When MoOCl4* dissociation to MoOCl3* + Cl* on O/Mo(321) with 10.8 O atoms/nm² (lateral cell area: 1.11 nm²) is calculated with rev-vdW-DF2 (remark: this method missed its lab check on clean surfaces' barriers; the barrier may be too high, as the path starts above the reactants' lowest state; the layer rearranges into a higher form than its reference, and a lower one may exist; any barrier to entering the layer is left out), the apparent activation energy relative to the gas-phase reactant is -2.50 eV.

When the reaction Ir(cod)(Cp)* → Ir(Cp)* + cod* on Ir(211) precovered with 5.5 H per nm² (1.82 nm² cell, cod: 1,5-cyclooctadiene) is calculated with rev-vdW-DF2 (remark: this method missed its lab check on clean surfaces' barriers; an adsorbate's ring lies on the surface, and has nearly left its metal; the barrier may be far too high, as the path may not begin at the reactant's lowest pose; DFT didn't follow the whole path), the transition-state energy relative to the adsorbed reactant is 1.77 eV.

When the band of the Mo-Cl stretch of Cl bonded to Mo (one mode per cell) at the reacting site after the step MoO2Cl2 → MoO2Cl* + Cl* on clean bixbyite-type In2O3(111) surface (A_cell = 1.8 nm²) is calculated with PBEsol (remark: such values missed their lab check in r2SCAN+rVV10; other bonds also changed, which the equation doesn't show; the product may have lower forms), the ω_harm is 450 cm⁻¹.

We ran ωB97M-V//ωB97X-D3(BJ) on the homogeneous gas-phase protolytic reaction between RuCl4 and HBr producing RuBrCl3 and HCl (remark: this method missed its lab check on transition metals' reaction enthalpies; a ground state's spin is unsure) and found that its enthalpy change of the reaction at 298 K is -17.7 kJ/mol, its reaction free energy ΔG at 100 °C and 1 bar is -20.6 kJ/mol, its reaction free energy ΔG at 200 °C and 1 bar is -21.3 kJ/mol, its reaction free energy ΔG at 300 °C and 1 bar is -21.9 kJ/mol and its reaction free energy ΔG at 400 °C and 1 bar is -22.5 kJ/mol.

We ran rev-vdW-DF2 on the band of the symmetric C-H stretch of CH3 bonded to O (3 modes per cell) at the reacting site before the step O-Hf(OMe)3* + H2S → O-Hf(OMe)2(SH)* + MeOH (earlier: Hf(OMe)4 monomer binds at O-H and loses OMe as MeOH) on α-cristobalite SiO2(101) with 4.9 single silanols per nm² (1.6 nm² cell) (remark: not checked against measurements) and found that its infrared intensity I⊥ (per cell, field perpendicular to the surface plane) is 81 km/mol.

When rock salt Zn0.67Mg0.33O with Zr on 4.17% of the cation sites and compensating vacancies on 4.17% of the cation sites (stress-free, one quasi-random Zn28Mg16Zr2O48 cell) is calculated with r2SCAN+rVV10 (remark: not checked against measurements), the lattice parameter a is 4.255 Å.

When Li on As's site in As2Se3 (C2/m) (on the 4i site with 6 Se neighbours at a mean 2.68 Å, in the growth that favours it most, with chemical potentials relative to the elements of -2.25 eV for Li and -0.31 eV for As) is calculated with r2SCAN+rVV10 with HSE06 band edges (remark: not checked against measurements), the ΔEf(q = 0) with the Fermi energy at the VBM is 1.20 eV, the ΔEf(q = -2) with the Fermi energy at the VBM is 1.23 eV and the formation energy with the Fermi level at midgap is 0.17 eV.

When Co(CH2CHCH2)* + H* → Co* + CH3CHCH2* on Co/Si-terminated CoSi2(110) is calculated with r2SCAN+rVV10//rev-vdW-DF2 (remark: this method puts whole depositions too far uphill), the reaction energy relative to isolated adsorbed species, without coadsorbate interactions is -0.76 eV.

We ran transition-state theory with Eckart tunneling on PW6B95-D3(BJ)//ωB97X-D3(BJ) on the gas-phase abstraction Al(CH3CH(CH3)O)(CH3)2 + CF3 → Al(CH3CH(CH3)O)(CH2)(CH3) + CHF3 and found that its base-10 logarithm of the limiting high-pressure rate constant k∞ in cm³ molecule⁻¹ s⁻¹ at 100 °C is -18.5, its base-10 logarithm of the limiting high-pressure rate constant k∞ in cm³ molecule⁻¹ s⁻¹ at 200 °C is -17.9, its base-10 logarithm of the limiting high-pressure rate constant k∞ in cm³ molecule⁻¹ s⁻¹ at 300 °C is -17.5 and its base-10 logarithm of the limiting high-pressure rate constant k∞ in cm³ molecule⁻¹ s⁻¹ at 400 °C is -17.2.

We ran r2SCAN+rVV10//rev-vdW-DF2 on adsorbed Al(C2H5)3Br on the Al-terminated ZrAl3(110) slab in the D0₂₃ structure (remark: the same calculation in rev-vdW-DF2 missed its lab check) and found that its E_form using solid Al and HBr, CH4 and H2 gases as references is 2.01 eV.

We ran r2SCAN+rVV10 on Sn-substituted Pca2₁ Hf0.5Zr0.5O2, 6.25% of cation sites (film orientation (111), biaxial strain -2%, alloy model: one Hf15Zr15Sn2O64 SQS, domain state: single, tensor axes: 1 = long axis, 3 = P direction from the fluorite reference) (remark: not checked against measurements) and found that its e33 is -2.03 C m⁻², its e31 is -1.44 C m⁻², its e32 is -1.76 C m⁻², its e15 is -0.18 C m⁻² and its e24 is 0.66 C m⁻².

When B_Si at the Si core of the Frank partial bounding an intrinsic stacking fault in SiC (P6_3mc) (4H polytype, b = 1/4[0001], u = ⟨11-20⟩, stacking-fault plane (0001), lowest-energy core model found, linear defect density 1 per 12.3 Å) is calculated with r2SCAN, the dNN(B), bulk, q = -1 is 1.76 Å and the Löwdin atomic charge on B in the bulk (q = -1) is 0.10 e.

We ran RPBE//r2SCAN+rVV10 on the etch step *Ga + *OH + HF(g) + NH3(g) → *Ga-F + H2O(g) + NH3(g) (HF turning OH into H2O, with NH3 as the proton's relay) on hydroxylated (010) surface of β-Ga2O3, with terminal and bridging OH at 5.8 and 5.8 nm⁻² respectively (1.37 nm² slab model) (remark: not checked against measurements; a better way to the gas may need less) and found that its energy change on desorption of both gaseous product molecules is 1.03 eV.

When an In atom (bonded to 6 O; 2.98 Å from the defect) at interstitial H (charge +1; as a hydroxyl; nearest metals Zn at 2.3 Å, Zn at 2.4 Å, Ga at 2.4 Å, Ga at 2.5 Å and In at 3.0 Å) in a-InGaZnO (In:Ga:Zn = 2:3:1) is calculated with r2SCAN (remark: such values missed their lab check, which had only other elements; a learned potential made the glass), the ¹¹⁵In NMR quadrupolar coupling parameter C_Q is 219 MHz and the electric field gradient asymmetry parameter is 0.56.

When vacancy-type Frank partial with interstitial K at its core, in Si (Fd-3m) (Burgers vector 1/3⟨111⟩, line along ⟨110⟩, fault plane (111), core structure: 5/7 ring, with every atom fourfold, one defect per 15.4 Å of line) is calculated with HSE06 on r2SCAN geometries (remark: the same calculation in r2SCAN missed its lab check), the defect–dislocation interaction energy at defect charge q = +1, with attraction counted as positive is 4.19 eV.

We ran DD-PBE0 on HSE06 geometries on Ga on Zr's site next to La on Zr's site in monoclinic ZrO2 (P21/c) (charge -1, spin 1/2, about C1 symmetry, nucleus: Zr with 7 O at 2.03 to 2.37 Å, 2.14 Å from the atom with the most spin) (remark: this charge is never the stable one) and found that its e²qQ/h (⁹¹Zr) is -40.2 MHz and its Voronoi spin population of the atom is -0.018 electrons.

We ran LC-ωPBE-D3(BJ)/SMD//B3LYP-D4 on the aqueous cleavage of the Si-O bond of Si(GeH3)3-OH (a cluster model of SiGe) by water (3 further explicit waters, in pure water, associative path) (remark: this method missed its lab check; the change with temperature is unreliable) and found that its common logarithm of the transition-state theory (TST) rate per bond per second in pure water at 80 °C is -1.9 and its common logarithm of the transition-state theory (TST) rate per bond per second in pure water at 160 °C is -0.8.

When a Ga atom (bonded to 4 O; 3.55 Å from the defect) at interstitial H (charge -1; as H on metal; nearest metals Ga at 1.7 Å, Zn at 1.7 Å, Ga at 3.0 Å, Ga at 3.1 Å and Ga at 3.2 Å) in gallium zinc oxide (amorphous, 5 Ga per 1 Zn) is calculated with LAK on r2SCAN geometries (remark: such values missed their lab check; a learned potential made the glass; usually not the lowest form at this charge; includes a lasting rearrangement of the glass), the gallium-71 quadrupolar coupling C_Q is -17.1 MHz.

When a Zn atom (neighbours O at 1.94, 1.97 and 2.03 Å; H at 1.72 Å; nearest metal Ga at 2.76 Å; 1.72 Å from the defect) at an O vacancy holding one H (charge +1; as H on metal; the missing O was bonded to 1 Ga and 3 Zn; nearest metals Zn at 1.9 Å, Zn at 1.9 Å, Ga at 2.0 Å, Zn at 2.4 Å and Zn at 3.7 Å) in gallium zinc oxide (amorphous, 1 Ga per 1 Zn) is calculated with r2SCAN (remark: not checked against measurements; a learned potential made the glass; without the cell's charged background, about 0.2 eV higher per unit of positive charge; with the core hole its sign may differ), the ΔEB(Zn 1s, initial state) with respect to the pristine-film Zn average is 1.08 eV and the initial-state chemical shift of the Zn 1s XPS binding energy from the same atom's defect-free value is 0.78 eV.

We ran r2SCAN+rVV10 on the band of the skeletal bend at C bonded to C and three F (mixed with the antisymmetric C-F stretch of CF bonded to C and two F; skeletal bend at C bonded to C and two O; the 2nd highest in wavenumber of 4 such; one mode per cell) at the reacting site after the step OH* + CF3COOH → O2CCF3* + H2O on hydroxylated monoclinic HfO2(-111) slab carrying 2.3 bridging and 2.3 terminal OH groups per square nanometer (A_cell = 1.3 nm²) (remark: such values missed their lab check in r2SCAN+rVV10; the product may have lower forms) and found that its ω_harm is 618 cm⁻¹ and its ω_harm (D in place of H) is 619 cm⁻¹.

We ran HSE06-D3(BJ)//r2SCAN+rVV10 on the etch step (*Br)(*OH)GaBr2 → the surface without it + GaBr3(g) (GaBr3 leaving; once the site has reacted with 3 HBr) on bare surface of noncrystalline InGaZnO4 (Ga center, neighbors before reaction O (1.93 Å), Br (2.28 Å), Br (2.28 Å) and Br (2.39 Å), scission of the 1.93 Å bond, 1.16 nm² cell) (remark: not checked against measurements; it's only for a move to another site; one patch of a glass that a learned potential made; the saddle may be that of another motion) and found that its activation energy is 1.62 eV, its E(TS) − E(adsorbed products) is 1.61 eV and its maximum energy increase from any state to any later state along the reaction path, counting desorption is 2.44 eV.

When the first transition state in the aqueous cleavage of the Si-N bond of Si(NHSiH3)(OH)2-NHSiH3 (a cluster model of silicon nitride) by two HF (3 further explicit waters, etchant at 1 mol/L, its parts already together, associative path; at this point: Si-F forms) is calculated with B3LYP-D4/C-PCM, the interatomic distance r(Si-N) for the bond to the departing group is 1.697 Å, the modulus of the imaginary frequency ωi is 140 cm⁻¹, the r(Si–F, forming) is 2.285 Å and the attack angle relative to the bond to the leaving group is 82 degrees.

When the band of the antisymmetric Ti-N stretch of N bonded to two C, Ru and Ti (mixed with the skeletal bend at N bonded to two C, Ru and Ti; one mode per cell) at the reacting site after the step Ti(NMe2)4 → Ti(NMe2)3* + NMe2* on bare ruthenium (0001) substrate (A_cell = 1.0 nm²) is calculated with rev-vdW-DF2 (remark: such values missed their lab check in r2SCAN+rVV10; the product may have lower forms), the ω_harm is 527 cm⁻¹.

We ran r2SCAN+rVV10 on the reaction AlCl3 → AlCl2* + Cl* (dissociative adsorption) on bare wurtzite ZnO(10-10) (lateral cell size 1.34 nm²) (remark: not checked against measurements) and found that its reactant adsorption energy (negative if bound) is -3.78 eV, its energy change on forming the product from the separated reactants is -3.75 eV and its reaction energy from infinitely separated reactants to the product, best site found is -3.97 eV.